According to r2SCAN+rVV10, an inhibitor layer of (dimethylamino)trimethylsilane (bound by SiMe3(NMe2) → SiC5H14N* + ½ H2) on bare TiN(100) (1.78 nm² cell, 0.6 molecules per nm²) (remark: its electronic state is in doubt; this layer may not form) has an average C-Ti bond length to the surface of 2.21 Å, an average N-Ti bond length to the surface of 2.41 Å, an average Bader partial charge of the largest surface-bound fragment of a molecule of -0.61 e and a change in surface dipole moment per simulation cell from the uninhibited surface (positive when its positive end faces outward) of 0.04 e Å.